Calculated properties

crystal; system; functional; remark; standard Gibbs energy difference (products − reactants) at 25 °C [kJ/mol]
the aqueous conversion of [Sr(SO4)(H2O)7] (dodecahedral, singlet, ligand bound by 1 sulfuryl O) to [Sr(SO4)(H2O)6] (pentagonal bipyramidal, singlet, ligand bound by 1 sulfuryl O); "balanced by liquid water; ligand, in any protonation state: sulfate"; PBE0-D3(BJ)/SMD//B3LYP-D4 with no outer waters; not checked against measurements; -2.4
the aqueous conversion of [Cr(C2H6O7P2)(H2O)4]⁺ (octahedral, quartet, ligand bound by 2 phosphoryl O, protonated at alcohol O and phosphoryl O ×2) to [Cr(C2H6O7P2)(H2O)5]⁺ (octahedral, quartet, ligand bound by 1 phosphoryl O, protonated at alcohol O and phosphoryl O ×2); "balanced by liquid water; ligand, in any protonation state: 1-hydroxyethane-1,1-diphosphonate"; ωB97M-V/SMD//B3LYP-D4 with no outer waters; not checked against measurements; 41.1